Computed values

Ba6Ga5N (space group No. 167) by rev-vdW-DF2 → density of states within about 0.4 eV of the Fermi level 0.492 states/eV per atom
CoNi2Sb (space group No. 123), neutral C interstitial, 32-atom cell by HSE06 hybrid DFT → density of states within about 0.4 eV of the Fermi level 0.414 states/eV per atom
Y2Pt3NiGe4 (space group No. 21) by r2SCAN meta-GGA (remark: doubtful: it relaxed to a cell whose proportions differ from the given one's by over 8%) → density of states within about 0.4 eV of the Fermi level 0.509 states/eV per atom
Ca3HfPd4 (space group No. 123) by r2SCAN meta-GGA (remark: doubtful) → density of states within about 0.4 eV of the Fermi level 0.483 states/eV per atom
Fe3Te4 (space group No. 148), P incorporated on the Te sublattice (3-fold site), 1 in 16 by r2SCAN meta-GGA → density of states within about 0.4 eV of the Fermi level 0.569 states/eV per atom, spin polarisation near the Fermi level 3.99 %, net spin moment of the cell 28.16 μB, largest spin moment on one atom 2.743 μB
NbW3Mo8 (space group No. 65), vanadium incorporated on the Mo sublattice (next to 6 Mo and 2 Nb), 12.5% V by HISS → density of states within about 0.4 eV of the Fermi level 0.357 states/eV per atom
CoCuAl2 (space group Fm-3m), neutral Al-on-Co antisite, 32-atom cell by HSE06 hybrid DFT → density of states within about 0.4 eV of the Fermi level 0.312 states/eV per atom
HfTaSn2S8 (space group No. 12) by DFT-LDA → density of states within about 0.4 eV of the Fermi level 0.227 states/eV per atom
RuPd7 (space group No. 225), Ni incorporated on the Ru sublattice, 1 in 4 by HSE06 hybrid DFT → density of states within about 0.4 eV of the Fermi level 1.100 states/eV per atom
Y4Ir4Ga (space group C2/m), neutral Ga-on-Ir antisite (9-fold site), 27-atom cell by r2SCAN meta-GGA → density of states within about 0.4 eV of the Fermi level 0.597 states/eV per atom
TiIrSi (space group No. 62), neutral Ti-on-Ir antisite defect, 24-atom cell by DFT (PBEsol) (remark: doubtful: the average over energy may be far from the value at the Fermi level itself, and can even change the other way) → density of states within about 0.4 eV of the Fermi level 0.644 states/eV per atom
khatyrkite (Al2Cu), neutral Al-on-Cu antisite defect, 24-atom cell by DFT-LDA → density of states within about 0.4 eV of the Fermi level 0.310 states/eV per atom
RuCo2NiAl4 (space group No. 5) by r2SCAN meta-GGA (remark: doubtful: the cells may be in different spin or electronic states, so their differences needn't come from the stated change) → density of states within about 0.4 eV of the Fermi level 0.276 states/eV per atom, spin polarisation near the Fermi level 6.63 %
CaNi2SiAs (space group No. 107), neutral missing Ni atom, 25-atom cell by DFT (PBEsol) → density of states within about 0.4 eV of the Fermi level 0.595 states/eV per atom
Sc4Pt2PdCu (space group R-3m) by HSE06 hybrid DFT → density of states within about 0.4 eV of the Fermi level 0.472 states/eV per atom
ZrAuZn4 (space group No. 191), neutral missing Zn atom, 36-atom cell by HSE06 hybrid DFT → density of states within about 0.4 eV of the Fermi level 0.334 states/eV per atom